First-principles data

Crystal  Symmetry  System  Theory  Remark  Result
Sc2InAl3N6  P-3m1  Ge substituting for Al (site 2 of 2), 1 in 12  HSE06  doubtful: it includes the strain energy of another functional's geometry  substitution energy 4.26 eV
Au1 Ni1 Pd2 (110) surface  P4/mmm  5.9 Å thick film  GAM  -  net magnetic moment 0.36 μB per atom